First-principles data

compound, system, functional, remark, "decadic logarithm of the kinetic constant for passing over the barrier, k in s⁻¹, at 700 °C", "decadic logarithm of the kinetic constant for passing over the barrier, k in s⁻¹, at 900 °C", "decadic logarithm of the kinetic constant for passing over the barrier, k in s⁻¹, at 1100 °C"
otherwise clean Al0.25Ga0.75N(10-10), "reaction CH3* + H* → CH4(g) (recombinative desorption) at two bonded surface atoms (Ga-CH3 and N-H), 1.29 nm² cell", transition-state theory on rev-vdW-DF2//r2SCAN+rVV10, r2SCAN+rVV10 missed its lab check on barriers; one random arrangement of the alloy, 1.3, 3.3, 4.7